{"compound": "Fm-3m Pb(111) on P-3m1 CaZn2P2(0001)", "method": "r2SCAN+rVV10 with HSE06 band edges", "remark": "this method failed a lab check: a barrier's change between two metals on one substrate", "electron injection barrier [eV]": 0.717, "hole injection barrier [eV]": 0.779}
{"compound": "junction between PbTi₀.₂₅Hf₀.₇₅O₃ and Sr₀.₅Ba₀.₅TiO₃, pseudomorphic on PbZr₀.₅Ti₀.₅O₃(001)", "method": "a dielectric-dependent hybrid+SOC", "remark": "this method failed a lab check: barrier for electrons", "CBO (second layer relative to the first layer) [eV]": -0.517}
{"compound": "orthorhombic gallium(111)/hexagonal Ta₂AlC(0001) stack", "method": "r2SCAN+rVV10", "W_sep [J/m²]": 3.93, "minimum atom–atom distance between film and substrate [Å]": 2.73, "work function difference (film minus the substrate) [eV]": -0.641}
{"compound": "tetragonal Gd₂BiO₂(103)/cubic HoHg(110) stack", "method": "r2SCAN+rVV10", "W_sep [J/m²]": 1.61, "minimum atom–atom distance between film and substrate [Å]": 2.16, "work function difference (film minus the substrate) [eV]": 0.140}
{"compound": "junction between GaSb₀.₈₇₅As₀.₁₂₅ and indium arsenide, pseudomorphic on InAs(001)", "method": "HSE06+SOC", "CBO (second layer relative to the first layer) [eV]": -0.731, "VBO (first layer relative to the second layer) [eV]": 0.543, "computed band gap Eg of the first layer [eV]": 0.487, "computed band gap Eg of the second layer [eV]": 0.300}
{"compound": "MnCoGa", "space_group": "I4mm, no. 107", "method": "r2SCAN meta-GGA", "bulk modulus B [GPa]": 157}
{"compound": "junction between Cd₀.₆₂₅Zn₀.₃₇₅Se and Mg₀.₁₂₅Cd₀.₈₇₅S, pseudomorphic on Zn₀.₆₂₅Cd₀.₃₇₅Se(001)", "method": "HSE06+SOC", "CBO (second layer relative to the first layer) [eV]": 0.0251, "VBO (first layer relative to the second layer) [eV]": 0.720, "computed band gap Eg of the first layer [eV]": 1.60, "computed band gap Eg of the second layer [eV]": 2.35}
{"compound": "F-43m ZnTe(110) on Fm-3m CaO(100)", "method": "r2SCAN+rVV10", "W_sep [J/m²]": 0.361, "minimum atom–atom distance between film and substrate [Å]": 1.98, "dipole potential step across the interface [eV]": 1.91}